Calculated properties

Within r2SCAN meta-GGA, KCuS (P4/nmm) is found to have a ΔH_f of -0.75 eV/atom.